* CdMgZn2Zr2 (Imma): HSEsol calculated band gap E_g 0.0 eV
* NaHS (P21/m), on the lattice of NaHSe: HSE06 mean NN distance 1.843 Å, average distance from the S site to its first coordination shell 1.345 Å
* ScPdCuGe2 (I-4m2), -3.6% biaxial strain in the (001) plane: PBEsol lowest q = 0 optical phonon frequency ν_opt (minus sign if imaginary) 98.01 cm^-1
* SrCdO2 (R-3m), on the lattice of SrCaO2: HSE06 calculated minimum direct band gap 3.445 eV